First-principles data

Task: estimate the r²SCAN with HSE06 band edges result for S on O's site in Sc2O2S in P63/mmc.
Answer: number of unpaired electrons (q = +1) 1 and number of unpaired electrons (q = 0) 0.00

Task: estimate the r²SCAN with HSE06 band edges result for the point defect Cl_O in Ba2Y2O5 in C2/m, monoclinic (Wyck. 2a, frac. coords. 0 0 0).
Answer: (+/0) CTL above the VBM 4.32 eV and (+/0) CTL below the CBM 0.03 eV